Simulation summary

- Bi2BrClO8Sb4 (space group No. 139): r2SCAN bulk modulus B 76 GPa
- Ag2AsGaSe4 (space group No. 82): PET-OMat-S+D3(BJ) (machine-learned potential) mean atomic volume 26.1 A^3/atom
- Ca2MgO3 (space group No. 71): HSE06 bulk modulus B 125 GPa
- MnAu4CuGa2 (space group P4/mmm): PBEsol (remark: not the ground state) formation energy from the elements -0.10 eV per atom
- Ag2CaGe2 (space group No. 139), +3% biaxial strain parallel to (001): AM05 DOS near EF (about ±0.2 eV) 0.302 states/eV per atom
- CuZrP2 (space group P4/nmm): LDA DOS near EF (about ±0.2 eV) 0.327 states/eV per atom, modulus of rigidity (Hill average) 74.61 GPa, VRH Young's modulus 193.5 GPa, C11 263.8 GPa, C12 108.4 GPa, C13 110.7 GPa
- rutile molybdenum dioxide (space group No. 136), -0.75% biaxial strain parallel to (110): HSE06 theoretical VBM–CBM gap 0.00 eV
- AgGaMg2SeTe3 (space group No. 8), Cm-ordered, unlike-pair fraction 50%: MS1 theoretical VBM–CBM gap 0.95 eV
- Ba4SrCdN2Bi2 (space group Cmmm): r2SCAN Debye characteristic temperature from elastic data 228.7 K
- C10H6Br2N2O4 (space group No. 2): rVV10 mean atomic volume 12.2 A^3/atom
- Mo3S2Se4 (space group No. 156): DD-r2SCANH theoretical VBM–CBM gap 0.92 eV
- infinite-layer LaNiO2: PBEsol formation energy from the elements -2.23 eV per atom
- HfTiVTe6 (space group P3m1), +0.8% biaxial strain in the (0001) plane: HSE06+D3(BJ) max. atomic spin moment ms 1.924 μB
- GeNi7 (space group No. 25): PBEsol (remark: doubtful) ρ 9.377 g/cc
- CoGa3Zr4 (space group No. 25): PBEsol formation energy from the elements -0.56 eV per atom
- Pt2Pd8MgInGe2 (space group I4/mmm), +3.6% biaxial strain in the (001) plane: r2SCAN DOS near EF (about ±0.4 eV) 0.508 states/eV per atom, strain-induced change in total energy 18.70 meV per atom, mean in-plane stress (negative in compression) 5.243 GPa
- Cr3PtN (space group P-4m2): MACE-MPA-0 (machine-learned potential) (remark: doubtful) mean atomic volume 11.2 A^3/atom
- Ag2Cl6KSb (space group No. 146): HSE06 theoretical VBM–CBM gap 4.11 eV
- CaIn2Pt4Sn (space group No. 166): HSEsol+SOC theoretical VBM–CBM gap 0.00 eV
- Ir2TiYZr (space group No. 119): LAK DOS near EF (about ±0.2 eV) 0.814 states/eV per atom
- N2ScY (space group No. 166): PET-MAD-S 1.6 (machine-learned potential) (remark: without LO-TO splitting) top zone-centre optical mode 598 cm^-1
- F5Fr2Pd (space group No. 123), -0.5% biaxial strain parallel to (001): MS-B86bl theoretical VBM–CBM gap 0.00 eV
- Al3As2InSb2 (space group No. 156): r2SCAN50 theoretical VBM–CBM gap 2.32 eV
- MoReS4 (space group P21/m): r2SCAN+D3(BJ) lattice constant a 5.687 Å, unit-cell parameter b 3.163 Å, lattice parameter c 12.19 Å, ρ 6.256 g/cc, mean nearest-neighbour (NN) spacing 2.382 Å, ∠(a, c) of the conventional cell 96.60 °